crystal, symmetry, method, remark, E_form [eV atom⁻¹]
TaAg8, I4/mmm, PBEsol, -, 0.2
NbMoSi2C4, P3m1, HSE06, -, 0.2
nickel dioxide, I4_1/amd, HSE06, doubtful: it includes the strain energy of another functional's geometry, -0.4
AuNiS2, C2/c, vdW-DF2, doubtful: it includes the strain energy of another functional's geometry, -0.2
Mg4RuCu3, P4/mmm, BEEF-vdW, -, -0.1
HfTa4CN4, R3m, SCAN+rVV10, doubtful: it includes the strain energy of another functional's geometry, -1.1
La2Rh4PtBi3, P-4m2, r2SCAN, -, -0.6
LiFeF6, R-3, HSE06, doubtful: it includes the strain energy of another functional's geometry, -2.0
SrZnC2O6, R-3, r2SCAN, -, -2.0
ScBi3Al2O9, C2/m, HSE06, doubtful: it includes the strain energy of another functional's geometry, -2.0
NbS2H, R3m, rMS-RPBEl, doubtful: it includes the strain energy of another functional's geometry, -0.7
ordered Hf0.8Zr0.2SSe, P3m1, r2SCAN+D3(BJ), -, -1.7
CrFe5Pd, R3m, SevenNet-l3i5 (machine-learned potential), -, 0.0
Ca2LiZn3Al4, P-4m2, rVV10+SOC, doubtful: it includes the strain energy of another functional's geometry, -0.2
Ni2CuAuSe8, C2/m, r2SCAN+rVV10, -, -0.2
SbB3P3As, Cm, vdW-DF-C09, doubtful: it includes the strain energy of another functional's geometry, 0.2
TiNbO4, C2/m, PBEsol, -, -2.9
MnFe3PtCo, Pmm2, HSE06, doubtful: it includes the strain energy of another functional's geometry, 0.0
ordered In0.2Ga0.8As0.6Sb0.4, R3m, r2SCAN, -, -0.3
BaEr2NiO5, Immm, PBEsol, -, -2.7
PdGa2Br4Cl2, I4/mmm, PET-OMAD-S (machine-learned potential), -, -0.5
Zr3N, P6_322, r2SCAN, -, -1.1
HfZrTaS6, Cm, r2SCAN, doubtful: it includes the strain energy of another functional's geometry, -1.6
LiGa2PSe2, I-4m2, MS2, doubtful: it includes the strain energy of another functional's geometry, -0.8